electron-attachment-induced dissociation of gaseous GeCl2(thf) into Cl and a loose complex of fragments with overall formula GeCl(thf)⁻, thf: tetrahydrofuran; r2SCAN-D4//ωB97X-D3(BJ) (remark: not checked against measurements); reaction threshold energy from thermochemistry at 0 K 3.21 eV
gas-phase reaction SiBr3I → SiBr3 + I; r2SCAN-D4//PBE0-D3(BJ); ΔrH(298 K) 268.7 kJ mol⁻¹
wurtzite ZnO doped with 66.7% Mg on the cation sites, (0001) film, biaxial strain ε = 0%, one Mg32Zn16O48 quasirandom cell, lowest-lying unconstrained +P to −P path found, 48 f.u.; DFT (PBEsol) (remark: not checked against measurements); ferroelectric switching barrier 53.5 meV per formula unit
CHCNH2 adsorbed on Ni/Si-terminated NiSi(111); optB88-vdW//rev-vdW-DF2 (remark: the same calculation in rev-vdW-DF2 missed its lab check on binding energies); ΔG_ads (harmonic approximation, 200 °C, 10 Pa) -1.71 eV; ΔG_ads (harmonic approximation, 300 °C, 10 Pa) -1.42 eV; ΔG_ads (harmonic approximation, 400 °C, 10 Pa) -1.13 eV
prereaction complex for gas-phase formation of SiH3OCHO and HN(CH3)2 from SiH3N(CH3)2 and HCOOH by protonolysis, spin multiplicity 1; r2SCAN-D4//ωB97X-D3(BJ) (remark: not checked against measurements); relative enthalpy at 298 K (vs. separated reactants) -43.7 kJ mol⁻¹
gas-phase dissociative ionization e⁻ + InMe2(OH2) → InMe(OH2) + CH3⁺ + 2 e⁻; ωB97M-V//ωB97X-D3(BJ) (remark: not checked against measurements); reaction threshold energy from thermochemistry at 0 K 10.92 eV
bare tungsten(110), bis(ethylcyclopentadienyl)ruthenium adsorbed on a full inhibitor layer of (dimethylamino)trimethylsilane (bound by SiMe3(NMe2) → SiC5H14N* + ½ H2; 2.0 per nm²), less one molecule per cell,, A = 1.48 nm² per cell; rev-vdW-DF2//r2SCAN+rVV10 (remark: not checked against measurements); E_ads of the molecule (negative = bound) -1.16 eV
gas-phase dissociation GeF4(SMe2)⁻ (in loosely held pieces) → GeF4⁻ + Me2S; ωB97M-V//ωB97X-D3(BJ) (remark: not checked against measurements); dissociation energy (T = 0 K) 0.35 eV
(101)-oriented α-cristobalite SiO2 with a single-silanol surface concentration of 4.9 × 10¹⁴ cm⁻², C atom (in C3H8Si; bonded to 2 H and Si) of the adsorbed product of the step O-SiMe3* + H → O-SiMe2(CH2)* + H2 (earlier: SiMe3(NMe2) binds at O-H and loses NMe2 as HNMe2), adsorbed at a surface density of 0.61 × 10¹⁴ per cm²; PBEsol ΔSCF on r2SCAN+rVV10 geometries (remark: not checked against measurements; the product may have lower forms; less sure, as electrons probably drifted into a level that the hole pulls down; about the mean of a spin-split line); C 1s core-level shift relative to C bonded to 3 H and one Si in gas-phase SiMe3(NMe2) 0.70 eV
Si-terminated tetragonal WSi2(112) with B substituted for one first-layer Si atom, relaxed B position: off-site; RPBE on rescaled rev-vdW-DF2 geometries (remark: the same calculation in rev-vdW-DF2 missed its lab check on pure metals); substitution energy of B for Si (B referenced to gas-phase BH3 minus 3/2 H2, Si to solid Si) -0.20 eV; E_seg (vs. equivalent site 4.4 Å deep, negative when this site is preferred) -1.04 eV
free-standing (111) slab of polar orthorhombic (Pca21) HfO2 with 5 cation layers, polar axis along c, 1 O per surface replaced by 2 F each, per 45 Å² cell; r2SCAN+rVV10 (remark: not checked against measurements; the k-mesh can miss a band edge); EA (bulk band edge, positive polar face) 1.83 eV; bulk-based EA of the negatively polarized surface 4.17 eV
amorphous mixed oxide of indium, gallium and zinc in the atomic proportions 3:2:1, O atom (bonded to 2 In and 1 Ga; 3.44 Å from the defect) at interstitial H (charge -1; as H on metal; nearest metals Ga at 1.6 Å, In at 2.5 Å, In at 2.7 Å, Ga at 3.2 Å and Ga at 3.3 Å); r2SCAN meta-GGA (remark: such values missed their lab check; a learned potential made the glass; usually not the lowest form at this charge; includes a lasting rearrangement of the glass); C_Q(¹⁷O) 5.36 MHz; quadrupolar asymmetry 0.42
SiH3N(C(CH3)(NCH3))(CH3) adsorbed on Co/Si-terminated CoSi(100); detailed balance with unit sticking on r2SCAN+rVV10//rev-vdW-DF2 (remark: the same calculation in rev-vdW-DF2 missed its lab check on binding energies; some starts fell apart, so it may be short-lived; the slab's lower magnetic state isn't used); base-10 logarithm of the desorption rate constant in s⁻¹ at 200 °C -11.6; base-10 logarithm of the desorption rate constant in s⁻¹ at 300 °C -6.0; base-10 logarithm of the desorption rate constant in s⁻¹ at 400 °C -2.1
surface step CH2CHCH2* + O* → CH2CHCH* + OH* on the (211) face of iridium; optB88-vdW//rev-vdW-DF2 (remark: not checked against measurements); ΔE_rxn (species adsorbed separately) 0.24 eV
diffusion of N along the Σ3 (112) symmetric tilt grain boundary with a [1-10] tilt axis in bcc Mo; RPBE (remark: the same calculation in r2SCAN missed its lab check); substitutional N energy relative to the most stable N site there 1.84 eV; energy of interstitial N above the most favourable N configuration there 0.00 eV
bare ruthenium(0001), (cyclopentadienyl)tris(dimethylamido)hafnium adsorbed on a full inhibitor layer of N,N-dimethylaniline (bound by PhNMe2 → C8H10N* + ½ H2; 1.9 per nm²), A = 1.57 nm² per cell; optB88-vdW//r2SCAN+rVV10 (remark: not checked against measurements); E_ads of the molecule (negative = bound) -0.95 eV
decomposition of *Al(CH3)3 to *Al(CH3)2 and *CH3 over Al-terminated θ-CuAl2(001) already covered by 21.9 Cu adatoms per nm², in-plane cell area 1.46 nm²; r2SCAN+rVV10//rev-vdW-DF2 (remark: this method puts whole depositions too far uphill; the surface itself rearranges; the layer rearranges into a lower form than its reference; an adsorbed state may be short-lived; the layer has a lower arrangement that the search missed; the layer is metastable; the products may have a lower form, or attract); ΔE_rxn (species adsorbed separately) 0.05 eV
4H-SiC, vacancy-oxygen pair (V_C–O_C), 4H polytype, charge 0, on the C site with 4 Si at 1.89 Å and the C site with 4 Si at 1.88 to 1.90 Å, atom: Si with 2 C at 2.16 to 2.17 Å and 3 Si at 2.30 to 2.42 Å, 1.0 Å from the defect; PBEsol ΔSCF on r2SCAN geometries (remark: such values missed their lab check; the frozen core may make Si's shifts 10 to 20% too large); Si 2p binding energy shift with respect to the corresponding site in the pristine bulk -0.97 eV; Si 2p core-level shift with respect to the site-averaged pristine bulk value -0.95 eV
gas-phase reaction WOF4(PMe3) → WOF4 + PMe3; a collision-limit estimate on PBE0-D3(BJ) (remark: not checked against measurements); upper limit of log10 k∞ (k∞ in s⁻¹) at 200 °C 6.7; upper limit of log10 k∞ (k∞ in s⁻¹) at 300 °C 8.6; upper limit of log10 k∞ (k∞ in s⁻¹) at 400 °C 9.9
Y2CH2 [P-3m1], r2SCAN-relaxed structure; r2SCAN + spin-orbit coupling; (ρ₀λ)_a, constant mean free path 162 ×10⁻¹⁶ Ω m²; ρλ along the c axis at constant λ 113 ×10⁻¹⁶ Ω m²; ρ·λ (constant-MFP model, with ρ taken as 3/Tr σ) 141 ×10⁻¹⁶ Ω m²
bare TiN(100), dicarbonyl(methylcyclopentadienyl)(nitrosyl)molybdenum adsorbed, 1.16 nm² cell; transition-state theory on r2SCAN+rVV10 (remark: not checked against measurements); Arrhenius desorption activation energy of the intact molecule at 250 °C 2.91 eV; base-10 logarithm of the Arrhenius A factor for non-dissociative desorption in s⁻¹ at 250 °C 20.6; 150 °C rate constant for desorption as the intact molecule, as log10(k/s⁻¹) -14.1; 250 °C rate constant for desorption as the intact molecule, as log10(k/s⁻¹) -7.4; 350 °C rate constant for desorption as the intact molecule, as log10(k/s⁻¹) -2.9; 450 °C rate constant for desorption as the intact molecule, as log10(k/s⁻¹) 0.3
gas-phase dissociative electron attachment e⁻ + Ga(NMe2)2 → Ga(NMe2) + NMe2⁻; ωB97M-V//ωB97X-D3(BJ) (remark: not checked against measurements); reaction threshold energy from thermochemistry at 0 K 0.48 eV
gas-phase ligand exchange Pt(CH3)2(cod) + BH3 → PtH(CH3)(cod) + BH2CH3, cod: 1,5-cyclooctadiene; PW6B95-D3(BJ)//ωB97X-D3(BJ) (remark: not checked against measurements); ΔrH(298 K) -52.7 kJ mol⁻¹
glassy AlN, one N2 molecule, lowest-energy solute site in one amorphous cell, centred 2.27 Å from the nearest atom of the solute-free host, minimum solute–host separation r(N–Al) = 2.11 Å; rev-vdW-DF2 on r2SCAN+rVV10 geometries (remark: not checked against measurements; a learned potential made the glass; for the intact gas, which may also react with the glass; the gas is partly an ion, which semilocal DFT favours); solution energy (relative to the free gas, negative if bound) 2.90 eV